Computed values

Crystal	Symmetry	System	Theory	Remark	Result
trigonal Nb5WC3N3	No. 156	-	AM05	-	density of states within about 0.4 eV of the Fermi level 0.393 states/eV per atom
tetragonal V2MoSi	No. 131	Va_{Mo}^0 center, supercell of 32 atoms	MS0	doubtful: the average over energy may be far from the value at the Fermi level itself, and can even change the other way	density of states within about 0.4 eV of the Fermi level 0.710 states/eV per atom
Sc15TaAg8Zn8	I4mm	-	r2SCAN+SOC	-	density of states within about 0.4 eV of the Fermi level 0.784 states/eV per atom
triclinic GeBiTe3	No. 2	F_{i}^0 center, supercell of 30 atoms	hybrid DFT (HSE06)	-	density of states within about 0.4 eV of the Fermi level 0.353 states/eV per atom
V4GaSiN2	P-6m2	-	DFT (r2SCAN)	-	density of states within about 0.4 eV of the Fermi level 0.728 states/eV per atom
triclinic V4AlGa5	No. 1	-	v2-sregTM	-	density of states within about 0.4 eV of the Fermi level 0.473 states/eV per atom
tetragonal CaLaSe2	No. 141	-	hybrid DFT (HSE06)	-	density of states within about 0.4 eV of the Fermi level 0.309 states/eV per atom
monoclinic La2Lu2Te2SeS	No. 10	-	DFT (LDA)	-	density of states within about 0.4 eV of the Fermi level 0.496 states/eV per atom
orthorhombic HfIrRhNi	No. 47	Ni_{Ir}^0 center, supercell of 32 atoms	rMS-RPBEl	-	density of states within about 0.4 eV of the Fermi level 0.797 states/eV per atom
tetragonal Sc8InS4	No. 87	Sc_{i}^0 center, supercell of 26 atoms	DFT (PBEsol)	-	density of states within about 0.4 eV of the Fermi level 0.792 states/eV per atom
monoclinic Si6CGe5	No. 6	v_{Si}^0 center (site 2 of 6), supercell of 24 atoms	DFT (PBEsol)	-	density of states within about 0.4 eV of the Fermi level 0.200 states/eV per atom
HfW2C2	R-3m	neutral W-on-Hf antisite, 35-atom cell	hybrid DFT (HSE06)	-	density of states within about 0.4 eV of the Fermi level 0.358 states/eV per atom
rhombohedral AmBi	No. 166	-	hybrid DFT (HSE06)	-	density of states within about 0.4 eV of the Fermi level 0.789 states/eV per atom; largest spin moment on one atom 6.532 μB
orthorhombic NbPt2	No. 71	-	LAK	-	density of states within about 0.4 eV of the Fermi level 0.516 states/eV per atom
trigonal V2Nb2C3Si	No. 156	-	hybrid DFT (HSE06)	-	density of states within about 0.4 eV of the Fermi level 0.420 states/eV per atom
monoclinic La3Rh7Au2	No. 12	v_{Rh}^0 center (6-fold site), supercell of 36 atoms	HSEsol	-	density of states within about 0.4 eV of the Fermi level 0.510 states/eV per atom